[DFT (PBEsol)] ordered SrS₀.₇₅Se₀.₂₅ (Pm3̄m): formation enthalpy = -2.17 eV atom⁻¹
[r2SCAN meta-GGA] ZrVC (P2₁/m): formation enthalpy = -0.52 eV atom⁻¹